Computed values

Co3Au3Sn2 (space group Amm2) was studied in MACE-MPA-0 (machine-learned potential), where its lowest zone-center optical phonon frequency (negative if imaginary) equals 27.50 cm⁻¹. Zr₃Ge₃N₈ (space group #146) (+2% biaxial strain in the (0001) plane) was studied in DFT-r2SCAN, where its average volume per atom equals 13.2 A^3/atom. Within LDA (VWN), CdSe (cadmium selenide) (space group #194) (remark: doubtful: it includes the strain energy of another functional's geometry) is found to have a relative energy (rocksalt phase = 0) of 34.02 meV/atom. AlTh₂ (space group #140) was studied in r2SCAN+D3(BJ)-ATM, where its computed energy band gap equals 0.00 eV. Experimentally, it has a band gap of 0 eV (C16 (Al2Cu type), a metal, no gap). Within MS2, PbCdSSe (space group P-6m2) (remark: doubtful: it includes the strain energy of another functional's geometry) is found to have a formation energy per atom of -0.32 eV per atom. Within DFT-PBE, MoVS₅ (space group #107) (at 8 GPa) is found to have a density of states N(E) averaged over approximately E_F ± 0.2 eV of 0.626 states/eV per atom. ordered LiCl₀.₅I₀.₅ (space group #166) (-3.6% biaxial strain in the (10-10) plane) was studied in PET-MAD-S 1.6 (machine-learned potential), where its average volume per atom equals 21.2 A^3/atom. L11 CuPt (-1% biaxial strain in the (0001) plane) was studied in DFT-r2SCAN, where its computed energy band gap equals 0.00 eV. Within DFT-PBE, a sheet of TiSnS2Se2 (+0.5% biaxial strain in its plane) is found to have a density of states N(E) averaged over approximately E_F ± 0.2 eV of 0.156 states/eV per atom. CaCdSn2 (space group P4/mmm) (+2.4% biaxial strain in the (001) plane, other dimensions held) was studied in PET-OMat-S (machine-learned potential), where its energy relative to the unstrained structure equals 9.051 meV/atom and its mean in-plane stress σ_∥ (positive = tensile) equals 2.137 GPa. Within WC, Zn2AsI (space group R-3m) (remark: doubtful: it includes the strain energy of another functional's geometry) is found to have a formation energy per atom of -0.17 eV per atom. AlGa₂As₃ (space group #8) (Cm order with 50% unlike pairs) was studied in DFT-r2SCAN (remark: doubtful: it includes the strain energy of another functional's geometry), where its E − E(Cm order, 44% unlike pairs) equals 0.297 meV/atom. Within DFT-PBE, MnFePt3Ni3 (space group P-4m2) (+3% biaxial strain in the (001) plane) is found to have an average volume per atom of 13.6 A^3/atom. Within DFT-PBEsol, CoNiCu2 (space group R-3m) is found to have a density of states N(E) averaged over approximately E_F ± 0.2 eV of 0.950 states/eV per atom, a Fermi velocity averaged over the Fermi surface of 3.039 10⁵ m/s, a DOS spin polarization near E_F of -51.07 %, a largest atomic spin magnetic moment of 1.570 μ_B, an orientationally averaged unscreened plasma frequency of 5.757 eV and a ħω_p,ab of 6.129 eV. Within DFT (LDA), double perovskite BYNO (+2% biaxial strain in the (111) plane) (remark: doubtful: the result may have an error that comes from the set-up or the analysis) is found to have an effective mass of electrons of 0.64 mₑ. An ultrathin sheet of SbNbTe₄ (+3% uniaxial strain in its plane, at right angles to a shortest lattice vector, other dimensions held) was studied in DFT (LDA), where its density of states N(E) averaged over approximately E_F ± 0.2 eV equals 0.666 states/eV per atom. Within DFT-PBE, CoV₃ (space group #223) (+1.6% biaxial strain in the (001) plane, other dimensions held) (remark: doubtful) is found to have a density of states N(E) averaged over approximately E_F ± 0.2 eV of 0.794 states/eV per atom. Within DFT-PBEsol, cubic aluminum nitride (space group #216) (-2% biaxial strain in the (111) plane) is found to have a cell parameter a of 4.330 Å, a crystal density of 3.354 g/cc, an avg. NN distance r_NN of 1.871 Å, a minimum distance from N to its nearest neighbors of 1.871 Å, a longest N–X distance (X = first-shell neighbor) of 1.889 Å and a (111) out-of-plane strain of 0.749 %. In the lab, unstrained AlN (wurtzite, P63mc) shows a density of 3.3 g/cm³ (298 K). In the lab, unstrained AlN (zincblende, F-43m) shows a = 4.38 Å. CoIr2Si6 (space group P-3m1) was studied in DFT-PBE, where its average volume per atom equals 14.7 A^3/atom. HfZrTi2Si4 (space group Pm) (+2% biaxial strain in the (010) plane) was studied in SevenNet-l3i5 (machine-learned potential), where its energy relative to the unstrained structure equals 8.562 meV/atom and its mean in-plane stress σ_∥ (positive = tensile) equals 4.064 GPa. Within DFT-PBE, In2GaAlSe6 (space group R3) (remark: doubtful: it includes the strain energy of another functional's geometry) is found to have a formation energy per atom of -0.50 eV per atom. Within DFT-r2SCAN, LiPdGa2 (space group Fm-3m) (at 10 GPa) (remark: without LO-TO splitting) is found to have a highest optical phonon frequency at Γ of 403 cm⁻¹. Within DFT-PBEsol, wurtzite SiGe (space group P63mc) is found to have a VRH shear modulus G of 55.93 GPa, a Hill Young's modulus E_H of 136.7 GPa, a c11 of 166.3 GPa, a c12 of 46.58 GPa and a c13 of 30.58 GPa. Within DFT-PBE, TbMn2Fe (space group R-3m) is found to have a formation energy per atom of 0.10 eV per atom.